Simulation summary

Crystal; Symmetry; System; Functional; Result; experiment
rhombohedral Be2(BO3)Br; No. 167; -; r²SCAN; "average Bader charge of Be 1.76 e; average Bader charge of B 2.44 e; average Bader charge of O -1.71 e; average Bader charge of Br -0.83 e"; -
tetragonal MgPd12In3; No. 123; -; r²SCAN; formation enthalpy -0.47 eV/atom; -
PdCu6Ga; P-6m2; -; r²SCAN; "Pd 4d projected DOS at the Fermi level (states/eV per Pd atom) 0.26; Cu 3d projected DOS at the Fermi level (states/eV per Cu atom) 0.10; Ga 4s projected DOS at the Fermi level (states/eV per Ga atom) 0.12; Ga 4p projected DOS at the Fermi level (states/eV per Ga atom) 0.37"; -
orthorhombic YMoB4; No. 55; -; HSE; calculated Eg 0.52 eV; band gap 0.28 eV (resistivity vs temperature)
triclinic C12H10O2; No. 2; -; r2SCAN+rVV10; "mh at 11° to [100] 6.9 m0; hole effective mass along a direction 5° from [111] 9.9 m0; hole effective mass along a direction 12° from [01−1] 15 m0"; -
V12FeGa3; Pmmm; -; r²SCAN; net magnetic moment μ 0.14 μB/atom; -
Ca2Rh4Sn3Sb; P-4m2; 119Sn Mössbauer spectrum; r²SCAN; average Mössbauer isomer shift (IS) referenced to CaSnO3 or SnO2 1.69 mm/s; -
ScPt6Zn5; Cmmm; -; r²SCAN; calculated Eg 0.00 eV; -
PrScGe; I4/mmm; -; r²SCAN; "lightness in the CIE L*a*b* color space 74; color coordinate a* 3; yellowness (b*) 1; chroma (C*ab) 3"; -
cubic Sr6Si2NBr; No. 225; -; HSE; "calculated minimum direct band gap 0.47 eV; calculated band gap in the presence of spin-orbit coupling 0.46 eV"; -
tetragonal Y2MnAuC; No. 123; -; r²SCAN; worst-axis ρ0λ 25.3 ×10⁻¹⁶ Ω m²; -
tetragonal ScNb2Ge2; No. 127; -; r²SCAN; "electron occupation of the 3d subshell per scandium atom 1.9; centroid of the occupied Sc 3d PDOS (EF = 0) -1.59 eV; electron occupation of the 4d subshell per niobium atom 4.5; centroid of the occupied Nb 4d PDOS (EF = 0) -2.04 eV; electron occupation of the 4s subshell per germanium atom 1.2; centroid of the occupied Ge 4s PDOS (EF = 0) -9.35 eV"; -